Task: estimate the scalar-relativistic CCSD(T) result for the isolated neutral Y–Cs diatomic system (lowest-lying state found, unrestricted orbitals) (remark: unlike r2SCAN's).
Answer: net number of unpaired spins at a separation of 0.6 Å 2, net number of unpaired spins at a separation of 1.1 Å 0.00, net number of unpaired spins at a separation of 1.4 Å 2, net number of unpaired spins at a separation of 1.5 Å 2 and net number of unpaired spins at a separation of 1.6 Å 2

Q: What does scalar-relativistic r2SCAN give for the isolated neutral Zn–Ba diatomic system (lowest-lying state found, unrestricted orbitals)?
A: The net number of unpaired spins at a separation of 1.6 Å is 2, the net number of unpaired spins at a separation of 1.8 Å is 2, the net number of unpaired spins at a separation of 2 Å is 2, the net number of unpaired spins at a separation of 2.2 Å is 2, the net number of unpaired spins at a separation of 2.4 Å is 2 and the net number of unpaired spins at a separation of 2.6 Å is 2.

Task: estimate the scalar-relativistic r2SCAN result for the isolated neutral Tc–Pb diatomic system (lowest-lying state found, unrestricted orbitals).
Answer: net number of unpaired spins at a separation of 0.4 Å 3, net number of unpaired spins at a separation of 0.45 Å 3, net number of unpaired spins at a separation of 0.5 Å 1, net number of unpaired spins at a separation of 0.6 Å 1, net number of unpaired spins at a separation of 0.7 Å 1 and net number of unpaired spins at a separation of 0.8 Å 1

Task: estimate the scalar-relativistic ωB97M-V result for the isolated neutral S–Ar diatomic system (lowest-lying state found, unrestricted orbitals) (remark: unlike r2SCAN's).
Answer: net number of unpaired spins at a separation of 0.15 Å 0.00, net number of unpaired spins at a separation of 0.2 Å 0.00, net number of unpaired spins at a separation of 0.25 Å 0.00 and net number of unpaired spins at a separation of 0.7 Å 2

Task: estimate the scalar-relativistic PBE0 result for the isolated neutral F–Cl diatomic system (lowest-lying state found, unrestricted orbitals) (remark: unlike r2SCAN's).
Answer: net number of unpaired spins at a separation of 0.2 Å 0.00 and net number of unpaired spins at a separation of 0.25 Å 0.00

Q: What does scalar-relativistic r2SCAN give for the isolated neutral P–Cu diatomic system (lowest-lying state found, unrestricted orbitals) (remark: spin-contaminated, so the true ground state's may differ)?
A: The net number of unpaired spins at a separation of 0.2 Å is 0.00, the net number of unpaired spins at a separation of 0.3 Å is 0.00 and the net number of unpaired spins at a separation of 0.6 Å is 0.00.

Task: estimate the scalar-relativistic r2SCAN result for the isolated neutral He–Ti diatomic system (lowest-lying state found, unrestricted orbitals).
Answer: net number of unpaired spins at a separation of 0.6 Å 2, net number of unpaired spins at a separation of 0.7 Å 2, net number of unpaired spins at a separation of 0.8 Å 2, net number of unpaired spins at a separation of 0.9 Å 2, net number of unpaired spins at a separation of 1 Å 2 and net number of unpaired spins at a separation of 1.1 Å 4

Task: estimate the scalar-relativistic r2SCAN result for the isolated neutral Si–Sr diatomic system (lowest-lying state found, unrestricted orbitals).
Answer: net number of unpaired spins at a separation of 1.8 Å 0.00, net number of unpaired spins at a separation of 2 Å 0.00 and net number of unpaired spins at a separation of 2.2 Å 2

Q: What does scalar-relativistic r2SCAN give for an isolated pair of neutral Xe and Lu atoms (lowest electronic state found, spin-unrestricted)?
A: The net number of unpaired spins at a separation of 0.5 Å is 1, the net number of unpaired spins at a separation of 0.6 Å is 1, the net number of unpaired spins at a separation of 0.7 Å is 1, the net number of unpaired spins at a separation of 0.8 Å is 1, the net number of unpaired spins at a separation of 0.9 Å is 1 and the net number of unpaired spins at a separation of 1 Å is 1.

Q: What does scalar-relativistic r2SCAN give for an isolated pair of neutral Ba atoms (lowest electronic state found, spin-unrestricted)?
A: The net number of unpaired spins at a separation of 0.4 Å is 2, the net number of unpaired spins at a separation of 0.45 Å is 2, the net number of unpaired spins at a separation of 0.5 Å is 0.00, the net number of unpaired spins at a separation of 0.6 Å is 0.00, the net number of unpaired spins at a separation of 0.8 Å is 4 and the net number of unpaired spins at a separation of 0.9 Å is 2.

Task: estimate the scalar-relativistic LDA result for the isolated neutral Kr–Ru diatomic system (lowest-lying state found, unrestricted orbitals) (remark: unlike r2SCAN's).
Answer: net number of unpaired spins at a separation of 0.3 Å 2 and net number of unpaired spins at a separation of 2.4 Å 2

Q: What does scalar-relativistic r2SCAN give for the isolated neutral Ni–Te diatomic system (lowest-lying state found, unrestricted orbitals)?
A: The net number of unpaired spins at a separation of 0.3 Å is 2, the net number of unpaired spins at a separation of 0.4 Å is 2, the net number of unpaired spins at a separation of 0.45 Å is 0.00, the net number of unpaired spins at a separation of 0.5 Å is 0.00, the net number of unpaired spins at a separation of 0.6 Å is 0.00 and the net number of unpaired spins at a separation of 0.7 Å is 0.00.

Task: estimate the scalar-relativistic r2SCAN result for the isolated neutral Sb–Au diatomic system (lowest-lying state found, unrestricted orbitals).
Answer: net number of unpaired spins at a separation of 0.9 Å 0.00, net number of unpaired spins at a separation of 1 Å 0.00, net number of unpaired spins at a separation of 1.1 Å 0.00, net number of unpaired spins at a separation of 1.2 Å 2, net number of unpaired spins at a separation of 1.3 Å 2 and net number of unpaired spins at a separation of 1.4 Å 2

Q: What does scalar-relativistic r2SCAN give for an isolated pair of neutral W and Pb atoms (lowest electronic state found, spin-unrestricted)?
A: The net number of unpaired spins at a separation of 0.45 Å is 2, the net number of unpaired spins at a separation of 0.5 Å is 0.00, the net number of unpaired spins at a separation of 0.6 Å is 0.00, the net number of unpaired spins at a separation of 0.7 Å is 0.00, the net number of unpaired spins at a separation of 0.8 Å is 0.00 and the net number of unpaired spins at a separation of 0.9 Å is 0.00.

Task: estimate the scalar-relativistic PBE0 result for the isolated neutral Ga–Rh diatomic system (lowest-lying state found, unrestricted orbitals) (remark: unlike r2SCAN's).
Answer: net number of unpaired spins at a separation of 0.3 Å 2

Q: What does scalar-relativistic r2SCAN give for the isolated neutral Si–Pb diatomic system (lowest-lying state found, unrestricted orbitals)?
A: The net number of unpaired spins at a separation of 2 Å is 2 and the net number of unpaired spins at a separation of 2.2 Å is 2.

Q: What does scalar-relativistic LDA give for the isolated neutral Tc–Au diatomic system (lowest-lying state found, unrestricted orbitals) (remark: unlike r2SCAN's)?
A: The net number of unpaired spins at a separation of 0.8 Å is 2, the net number of unpaired spins at a separation of 1.5 Å is 2 and the net number of unpaired spins at a separation of 2 Å is 4.

Task: estimate the scalar-relativistic r2SCAN result for an isolated pair of neutral Ar and Sr atoms (lowest electronic state found, spin-unrestricted).
Answer: net number of unpaired spins at a separation of 0.25 Å 0.00, net number of unpaired spins at a separation of 0.3 Å 0.00, net number of unpaired spins at a separation of 0.35 Å 0.00, net number of unpaired spins at a separation of 0.4 Å 2, net number of unpaired spins at a separation of 0.45 Å 0.00 and net number of unpaired spins at a separation of 0.5 Å 0.00

Q: What does scalar-relativistic LDA give for the isolated neutral Na–Ba diatomic system (lowest-lying state found, unrestricted orbitals) (remark: unlike r2SCAN's)?
A: The net number of unpaired spins at a separation of 0.5 Å is 3 and the net number of unpaired spins at a separation of 0.9 Å is 1.

Q: What does scalar-relativistic PBE0 give for the isolated neutral Cd–Ba diatomic system (lowest-lying state found, unrestricted orbitals) (remark: unlike r2SCAN's)?
A: The net number of unpaired spins at a separation of 0.6 Å is 2 and the net number of unpaired spins at a separation of 3.25 Å is 0.00.

Task: estimate the scalar-relativistic MP2 result for the isolated neutral S–Hg diatomic system (lowest-lying state found, unrestricted orbitals) (remark: unlike r2SCAN's).
Answer: net number of unpaired spins at a separation of 2.4 Å 0.00

Q: What does scalar-relativistic MP2 give for the isolated neutral Ge–Os diatomic system (lowest-lying state found, unrestricted orbitals) (remark: unlike r2SCAN's)?
A: The net number of unpaired spins at a separation of 1.8 Å is 0.00 and the net number of unpaired spins at a separation of 2 Å is 0.00.

Task: estimate the scalar-relativistic ωB97M-V result for the isolated neutral F–Ge diatomic system (lowest-lying state found, unrestricted orbitals) (remark: unlike r2SCAN's).
Answer: net number of unpaired spins at a separation of 0.15 Å 1

Task: estimate the scalar-relativistic r2SCAN result for an isolated pair of neutral Ag and I atoms (lowest electronic state found, spin-unrestricted).
Answer: net number of unpaired spins at a separation of 1 Å 0.00, net number of unpaired spins at a separation of 1.1 Å 0.00, net number of unpaired spins at a separation of 1.2 Å 0.00, net number of unpaired spins at a separation of 1.3 Å 0.00, net number of unpaired spins at a separation of 1.4 Å 0.00 and net number of unpaired spins at a separation of 1.5 Å 0.00